DFT results

Within PBE+U, orthorhombic EuNi10Ga3 [Fmm2, #42] is found to have a V/N of 13.3 Å³/atom.

Within DFT-r2SCAN, monoclinic Hg6S2SeTe3 [C2/m, #12] (at the lattice parameters of Pb6S2SeTe3) is found to have an average nearest-neighbor distance of 2.888 Å and an avg. NN distance at the Hg site (6 neighbors) of 3.147 Å.

Within DFT-HSE06, monoclinic W2Ru7Co3 [Pm, #6] is found to have a calculated energy band gap of 0.00 eV.

Within DFT-PBEsol, cubic Ti3IrN [Pm-3m, #221] is found to have a V/N of 13.2 Å³/atom.